r2SCAN gives HfO$_2$:Er (Pca2₁, 6.25% cation-site substitution, 1.56% of O sites vacant for charge balance) ((111) film at 0% biaxial strain, one quasi-random Hf30Er2O63 cell, single domain, axis 1 the long one and 3 along the polarization as counted from fluorite) (remark: not checked against measurements) a C11 of 369 GPa, a C22 of 398 GPa, a C33 of 397 GPa, a C23 of 130 GPa, a C13 of 111 GPa and a C12 of 144 GPa.
r2SCAN+rVV10 predicts that the polar Pca2₁ phase of Hf$_{0.5}$Zr$_{0.5}$O$_2$ with 6.25 cat.% Si ((111) film at -1% biaxial strain, one quasi-random Hf15Zr15Si2O64 cell, single domain, axis 1 the long one and 3 along the polarization as counted from fluorite) (remark: not checked against measurements) has a C11 of 321 GPa, a C22 of 392 GPa, a C33 of 384 GPa, a C23 of 142 GPa, a C13 of 101 GPa and a C12 of 136 GPa.
LDA gives wurtzite AlN with Be on 6.25% of the cation sites and compensating vacancies on 2.08% of the N sites (stress-free, one quasi-random Al45Be3N47 cell, single domain) (remark: not checked against measurements) a C11 of 370 GPa, a C12 of 137 GPa, a C13 of 110 GPa, a C33 of 343 GPa and a C44 of 109 GPa.
PBEsol gives polar orthorhombic Hf$_{0.5}$Zr$_{0.5}$O$_2$ containing Ge on 6.25% of cation sites and uncompensated V_O on 1.56% of O sites (stress-free, one quasi-random Hf15Zr15Ge2O63 cell, single domain, axis 1 the long one and 3 along the polarization as counted from fluorite) (remark: not checked against measurements) a C11 of 335 GPa, a C22 of 355 GPa, a C33 of 350 GPa, a C23 of 119 GPa, a C13 of 102 GPa and a C12 of 128 GPa.
PBEsol gives the polar Pca2₁ phase of HfO$_2$ with 6.25 cat.% Ce ((001) film at +3% biaxial strain, one quasi-random Hf30Ce2O64 cell, single domain, axis 1 the long one and 3 along the polarization as counted from fluorite) (remark: not checked against measurements) a C11 of 139 GPa, a C22 of 334 GPa, a C33 of 322 GPa, a C23 of 97 GPa, a C13 of 40 GPa and a C12 of 27 GPa.
r2SCAN predicts that wz-AlN with Si and compensating vacancies on 6.25% and 2.08% of the cation lattice sites, respectively ((0001) film at -3% biaxial strain, one quasi-random Al44Si3N48 cell, single domain) (remark: not checked against measurements) has a C11 of 455 GPa, a C12 of 180 GPa, a C13 of 107 GPa, a C33 of 458 GPa and a C44 of 107 GPa.
r2SCAN+rVV10 predicts that polar orthorhombic HfO$_2$ containing Si on 3.12% of cation sites and uncompensated V_O on 1.56% of O sites (stress-free, one quasi-random Hf31SiO63 cell, single domain, axis 1 the long one and 3 along the polarization as counted from fluorite) (remark: not checked against measurements) has a C11 of 385 GPa, a C22 of 406 GPa, a C33 of 393 GPa, a C23 of 136 GPa, a C13 of 114 GPa and a C12 of 151 GPa.
LDA predicts that ZrO$_2$:Mg (Pca2₁, 3.12% cation-site substitution, 1.56% of O sites vacant for charge balance) ((001) film at 0% biaxial strain, one quasi-random Zr31MgO63 cell, single domain, axis 1 the long one and 3 along the polarization as counted from fluorite) (remark: not checked against measurements) has a C11 of 381 GPa, a C22 of 382 GPa, a C33 of 374 GPa, a C23 of 132 GPa, a C13 of 126 GPa and a C12 of 158 GPa.
r2SCAN predicts that polar orthorhombic (Pca21) Hf0.5Zr0.5O2 with Si on 3.12% of the cation sites (stress-free, one quasi-random Zr16Hf15SiO64 cell, single domain, axis 1 the long one and 3 along the polarization as counted from fluorite) (remark: not checked against measurements) has a C11 of 365 GPa, a C22 of 387 GPa, a C33 of 377 GPa, a C23 of 131 GPa, a C13 of 107 GPa and a C12 of 140 GPa.
r2SCAN+rVV10 gives w-AlN:La with La at 33.3% of cation sites ((0001) film at -3% biaxial strain, one quasi-random Al32La16N48 cell, single domain) (remark: not checked against measurements) a C11 of 226 GPa, a C12 of 138 GPa, a C13 of 107 GPa, a C33 of 226 GPa and a C44 of 38 GPa.
r2SCAN+rVV10 gives wurtzite GaN with Y on 8.33% of the cation sites ((0001) film at -3% biaxial strain, one quasi-random Ga44Y4N48 cell, single domain) (remark: not checked against measurements) a C11 of 358 GPa, a C12 of 171 GPa, a C13 of 126 GPa, a C33 of 393 GPa and a C44 of 74 GPa.
LDA predicts that wurtzite AlN with 8.33% Zn and 8.33% Ti on the cation sublattice (stress-free, one quasi-random Al40Zn4Ti4N48 cell, single domain) (remark: not checked against measurements) has a C11 of 365 GPa, a C12 of 149 GPa, a C13 of 123 GPa, a C33 of 318 GPa and a C44 of 104 GPa.
r2SCAN+rVV10 gives wurtzite GaN with 4.17% Li and 8.33% Zr on the cation sublattice (stress-free, one quasi-random Ga42Zr4Li2N48 cell, single domain) (remark: not checked against measurements) a C11 of 317 GPa, a C12 of 131 GPa, a C13 of 105 GPa, a C33 of 330 GPa and a C44 of 84 GPa.
PBEsol gives the polar Pca2₁ phase of ZrO$_2$ with 6.25 cat.% Ti (stress-free, one quasi-random Zr30Ti2O64 cell, single domain, axis 1 the long one and 3 along the polarization as counted from fluorite) (remark: not checked against measurements) a C11 of 318 GPa, a C22 of 359 GPa, a C33 of 352 GPa, a C23 of 112 GPa, a C13 of 86 GPa and a C12 of 118 GPa.
r2SCAN predicts that wz-Al$_{0.75}$Sc$_{0.25}$N with Hf and compensating vacancies on 18.8% and 6.25% of the cation lattice sites, respectively (stress-free, one quasi-random Al24Sc12Hf9N48 cell, single domain) (remark: not checked against measurements) has a C11 of 275 GPa, a C12 of 166 GPa, a C13 of 131 GPa, a C33 of 164 GPa and a C44 of 119 GPa.
LDA predicts that polar orthorhombic (Pca21) Hf0.5Zr0.5O2 with Ho on 6.25% of the cation sites and compensating vacancies on 1.56% of the O sites (stress-free, one quasi-random Hf15Zr15Ho2O63 cell, single domain, axis 1 the long one and 3 along the polarization as counted from fluorite) (remark: not checked against measurements) has a C11 of 395 GPa, a C22 of 390 GPa, a C33 of 379 GPa, a C23 of 134 GPa, a C13 of 133 GPa and a C12 of 166 GPa.